LaGaTe2 (Pmn21) by HSE06 -> absorption edge at α = 10 μm⁻¹ 2.053 eV, reflectance (589 nm) 42.82 %, k at 589 nm 0.584, n(193 nm) 1.147, k at 193 nm 2.430
BaHgO2 (R-3m) by PBEsol -> absorption edge at α = 10 μm⁻¹ 3.166 eV, reflectance (589 nm) 13.82 %, n(589 nm) 2.184, k at 589 nm 0.000, n(193 nm) 1.718, k at 193 nm 1.386
wurtzite-derived Mg2PN3 by r²SCAN+rVV10 -> absorption edge at α = 10 μm⁻¹ 5.630 eV, reflectance (589 nm) 11.62 %, n(589 nm) 2.034, k at 589 nm 0.000, n(193 nm) 2.697, k at 193 nm 0.527
Ba2ZnHgO4 (P2/m), 1 + 1 superlattice by HSE06 -> absorption edge at α = 10 μm⁻¹ 4.522 eV, reflectance (589 nm) 8.968 %, n(589 nm) 1.855, k at 589 nm 0.000, n(193 nm) 2.091, k at 193 nm 0.618
antifluorite dimagnesium carbide by mBJ -> absorption edge at α = 10 μm⁻¹ 2.985 eV, reflectance (589 nm) 24.02 %, n(589 nm) 2.923, k at 589 nm 0.001, n(193 nm) 2.452, k at 193 nm 1.685
cubic strontium titanate (Pm-3m) by SOGGA -> absorption edge at α = 10 μm⁻¹ 2.612 eV, reflectance (589 nm) 23.89 %, n(589 nm) 2.912, k at 589 nm 0.021, n(193 nm) 1.937, k at 193 nm 0.766; vs measured: refractive index = 2.41 (visible light)
Mg4ZnHgAs4 (P3m1), 1/1 superlattice by PBEsol -> absorption edge at α = 10 μm⁻¹ 1.357 eV, reflectance (589 nm) 45.55 %, n(589 nm) 4.578, k at 589 nm 1.586, n(193 nm) 0.868, k at 193 nm 2.369
Pb3SnSe2Te2 (Cm) by r²SCAN+rVV10 -> absorption edge at α = 10 μm⁻¹ 1.359 eV, reflectance (589 nm) 59.04 %, n(589 nm) 5.996, k at 589 nm 3.100, n(193 nm) 1.094, k at 193 nm 1.537
chalcopyrite CuBSe2 by evGW0@PBEsol -> absorption edge at α = 10 μm⁻¹ 3.097 eV, reflectance (589 nm) 27.08 %, n(589 nm) 3.170, k at 589 nm 0.000, n(193 nm) 2.695, k at 193 nm 1.532
rhombohedral KNbO3 (R3m) by r2SCAN -> absorption edge at α = 10 μm⁻¹ 3.706 eV, n(589 nm) 2.375, k at 589 nm 0.000; vs measured: KNbO3 (Amm2): refractive index = 2.2 (single crystal, at 633 nm)
gallium phosphate (I-4) by HSE06 -> absorption edge at α = 10 μm⁻¹ 8.250 eV, reflectance (589 nm) 3.659 %, n(589 nm) 1.473, k at 589 nm 0.000, n(193 nm) 1.590, k at 193 nm 0.000; vs measured: GaPO4 (quartz type, P3121): refractive index = 1.603 (at 589 nm)
lead(IV) sulfide (Pnnm) by HLE16 -> absorption edge at α = 10 μm⁻¹ 2.118 eV, reflectance (589 nm) 25.93 %, n(589 nm) 2.998, k at 589 nm 0.452, n(193 nm) 1.643, k at 193 nm 1.144
ordered Sn0.5Ge0.5Se2 (P2221), 4/4 superlattice by PBEsol -> absorption edge at α = 10 μm⁻¹ 1.798 eV, reflectance (589 nm) 37.29 %, n(589 nm) 3.650, k at 589 nm 1.287, n(193 nm) 1.738, k at 193 nm 2.133
beta-RbCuC2 by N12-SX -> absorption edge at α = 10 μm⁻¹ 3.131 eV, reflectance (589 nm) 11.14 %, n(589 nm) 2.002, k at 589 nm 0.000, n(193 nm) 1.247, k at 193 nm 0.393
AgAuO2 (P2/m), 1/1 superlattice by sX-LDA -> absorption edge at α = 10 μm⁻¹ 1.188 eV, reflectance (589 nm) 31.45 %, n(589 nm) 3.255, k at 589 nm 0.943, n(193 nm) 1.873, k at 193 nm 1.392
BaPbTi2O6 (P4mm), 1/1 superlattice by MS2 (remark: doubtful) -> absorption edge at α = 10 μm⁻¹ 2.937 eV, reflectance (589 nm) 23.45 %, n(589 nm) 2.878, k at 589 nm 0.000, n(193 nm) 2.094, k at 193 nm 1.805
Cu4Ge2TeSSe4 (Cm), 1/1 superlattice by N12 -> absorption edge at α = 10 μm⁻¹ 1.023 eV, reflectance (589 nm) 34.55 %, n(589 nm) 3.182, k at 589 nm 1.399, n(193 nm) 2.087, k at 193 nm 1.915
LaAgO3 (Ama2) by TASK -> absorption edge at α = 10 μm⁻¹ 2.088 eV, reflectance (589 nm) 28.75 %, n(589 nm) 3.224, k at 589 nm 0.506, n(193 nm) 1.983, k at 193 nm 0.359
tetragonal yttrium niobate by mBEEF -> absorption edge at α = 10 μm⁻¹ 4.697 eV, reflectance (589 nm) 14.22 %, n(589 nm) 2.211, k at 589 nm 0.000, n(193 nm) 2.402, k at 193 nm 0.761
Al2SeSBr2 (Pm) by evGW0@r²SCAN -> absorption edge at α = 10 μm⁻¹ 6.389 eV, reflectance (589 nm) 10.75 %, n(589 nm) 1.976, k at 589 nm 0.000, n(193 nm) 2.697, k at 193 nm 0.162
K6OSe2 (P-3m1) by LDA -> absorption edge at α = 10 μm⁻¹ 2.754 eV, reflectance (589 nm) 16.11 %, n(589 nm) 2.323, k at 589 nm 0.186, n(193 nm) 0.965, k at 193 nm 1.235
sodium niobate (P4mm) by HSE06 -> absorption edge at α = 10 μm⁻¹ 4.290 eV, reflectance (589 nm) 12.37 %, n(589 nm) 2.085, k at 589 nm 0.000, n(193 nm) 2.543, k at 193 nm 1.226
Mg2SnGeO6 (Amm2), 2/2 superlattice by r2SCAN -> absorption edge at α = 10 μm⁻¹ 4.761 eV, reflectance (589 nm) 10.44 %, n(589 nm) 1.954, k at 589 nm 0.000, n(193 nm) 2.184, k at 193 nm 0.405
ordered Rb0.5K0.5O (C2/m), 2/2 superlattice by HSE06 -> absorption edge at α = 10 μm⁻¹ 4.627 eV, reflectance (589 nm) 5.472 %, n(589 nm) 1.611, k at 589 nm 0.000, n(193 nm) 1.622, k at 193 nm 0.138